DFT (PBEsol) run on ZrTa (P-3m1) (remark: without LO-TO splitting) finished: highest-frequency Γ mode without LO–TO splitting = 188 1/cm
Stillinger-Weber (force field) run on Hg5SSe2Te2 (Imm2) finished: shear modulus (VRH average) = 16.68 GPa, E_VRH = 44.95 GPa, Hill-averaged Poisson ratio = 0.348, aggregate compressional wave velocity V_P = 2.964 km/s, polycrystalline transverse sound velocity = 1.433 km/s, Debye temperature (elastic) = 155.0 K